* H interstitial in 2:1:1 (In:Ga:Zn) amorphous In-Ga-Zn oxide, averaged over sites: HISS + transition-state theory with r2SCAN prefactors (remark: a learned potential made the glass; not checked against measurements) log10 proton hopping rate [s⁻¹], lowest-E_a jump to a neighboring O, charge +1, 100 °C 3.7, log10 proton hopping rate [s⁻¹], lowest-E_a jump to a neighboring O, charge +1, 250 °C 6.3, log10 proton hopping rate [s⁻¹], lowest-E_a jump to a neighboring O, charge +1, 400 °C 7.8
* two H at a single O vacancy site in InGaZnO4 in the amorphous phase, averaged over sites: HSE06 (relaxed in HSE06) + transition-state theory with r2SCAN prefactors (remark: a learned potential made the glass; not checked against measurements) log₁₀(k/s⁻¹), 2 M–H → M–H + hydroxyl via the lowest barrier, charge state 0, 100 °C -3.3, log₁₀(k/s⁻¹), 2 M–H → M–H + hydroxyl via the lowest barrier, charge state 0, 250 °C 1.5, log₁₀(k/s⁻¹), 2 M–H → M–H + hydroxyl via the lowest barrier, charge state 0, 400 °C 4.2
* an interstitial H2 molecule in amorphous Ga-Zn oxide (Ga:Zn = 1:5), mean over sites beside voids: r2SCAN + transition-state theory (remark: a learned potential made the glass; not checked against measurements) common logarithm of the H2 jump rate over the lowest barrier, per second, 100 °C, charge state 0 1.2, common logarithm of the H2 jump rate over the lowest barrier, per second, 250 °C, charge state 0 4.4, common logarithm of the H2 jump rate over the lowest barrier, per second, 400 °C, charge state 0 6.1
* two H at a single O vacancy site in Ga2O3 in the amorphous phase, averaged over sites: HSE06 + transition-state theory with r2SCAN prefactors (remark: a learned potential made the glass; not checked against measurements) log₁₀(k/s⁻¹), 2 M–H → M–H + hydroxyl via the lowest barrier, charge state 0, 100 °C -4.2, log₁₀(k/s⁻¹), 2 M–H → M–H + hydroxyl via the lowest barrier, charge state 0, 250 °C 0.8, log₁₀(k/s⁻¹), 2 M–H → M–H + hydroxyl via the lowest barrier, charge state 0, 400 °C 3.6
* an O vacancy holding one H in amorphous Ga-Zn oxide (Ga:Zn = 1:2), mean over sites: HISS + transition-state theory with r2SCAN prefactors (remark: a learned potential made the glass; not checked against measurements) log10 hopping rate [s⁻¹], metal-bound H to OH, lowest-E_a hop, charge state +1, 100 °C -6.7, log10 hopping rate [s⁻¹], metal-bound H to OH, lowest-E_a hop, charge state +1, 250 °C -1.1, log10 hopping rate [s⁻¹], metal-bound H to OH, lowest-E_a hop, charge state +1, 400 °C 2.1
* interstitial H in amorphous Ga-Zn oxide (Ga:Zn = 1:1), mean over sites: DD-PBE0 + transition-state theory with r2SCAN prefactors (remark: a learned potential made the glass; not checked against measurements) log10 proton hopping rate [s⁻¹], lowest-E_a jump to a neighboring O, charge +1, 100 °C 3.5, log10 proton hopping rate [s⁻¹], lowest-E_a jump to a neighboring O, charge +1, 250 °C 6.1, log10 proton hopping rate [s⁻¹], lowest-E_a jump to a neighboring O, charge +1, 400 °C 7.6
* vacant O site in amorphous In–Ga–Zn oxide (In:Ga:Zn = 1:3:2), averaged over sites: HSE06 + transition-state theory with r2SCAN prefactors (remark: a learned potential made the glass; not checked against measurements) order of magnitude (log10) of the per-second rate of the vacancy's lowest-barrier move at 100 °C, charge state +2 4.4, order of magnitude (log10) of the per-second rate of the vacancy's lowest-barrier move at 250 °C, charge state +2 6.9, order of magnitude (log10) of the per-second rate of the vacancy's lowest-barrier move at 400 °C, charge state +2 8.2
* O vacancy binding two H atoms in amorphous In-Ga-Zn-O (In:Ga:Zn = 3:1:2), averaged over sites: HISS + transition-state theory with r2SCAN prefactors (remark: a learned potential made the glass; not checked against measurements; in r2SCAN it would probably ionise first at some sites; a larger cell would probably lower r2SCAN's barrier at most sites) log10 rate constant (s⁻¹) for the lowest-barrier formation of H2 from two metal-bound H, q = 0, T = 100 °C -3.5, log10 rate constant (s⁻¹) for the lowest-barrier formation of H2 from two metal-bound H, q = 0, T = 250 °C 1.2, log10 rate constant (s⁻¹) for the lowest-barrier formation of H2 from two metal-bound H, q = 0, T = 400 °C 3.8